{"formula": "bare (111)-oriented rhodium surface", "case": "surface Rh atom (bonded to 9 Rh, and to Cl and Mo of the adsorbate; 0.1 Å above the adsorbate-free surface's top heavy atom) beside reacted MoOCl4 (split into Cl2MoO (on Rh) and 2 × Cl (on Rh)), coverage 1.01 per nm²", "xc": "PBEsol ΔSCF on r2SCAN+rVV10 geometries", "remark": "its lab check passed, but had no case like this; other products may be lower", "binding energy of the Rh 3d5/2 photoemission line (zero at the Fermi level, calibrated using one measured line) [eV]": 307.08, "Rh 3d5/2 binding energy shift relative to the substrate peak [eV]": -0.13}